tetragonal P2Ru2Y [I4/mmm, No. 139] | DFT-PBEsol (remark: without LO-TO splitting) | highest optical phonon frequency at Γ: 437 1/cm
orthorhombic AsGa4PSb2 [Pmm2, No. 25] | DFT-r2SCAN (remark: without LO-TO splitting) | highest optical phonon frequency at Γ: 331 1/cm
In5P3AsSb [Cm], +0.75% biaxial strain in the (001) plane | DFT-PBEsol | lowest Γ-point phonon frequency excluding acoustic modes (imaginary reported as negative): 40.71 1/cm
cubic Ru3Ti [Pm-3m, No. 221] | PET-OMAD-S (machine-learned potential) | longitudinal wave speed cL in a polycrystal: 6.032 km s⁻¹ | polycrystalline transverse sound velocity: 3.006 km s⁻¹ | Debye temperature from elastic constants: 419.2 K